- As1 La1 Se4 Sr4 (space group P4₂/m): HSE06 calculated minimum direct energy gap 1.29 eV, calculated E_g (with SOC) 1.26 eV
- Al6 Ba4 O12 Te1 (space group I4̄3m): HSE06 calculated minimum direct energy gap 3.71 eV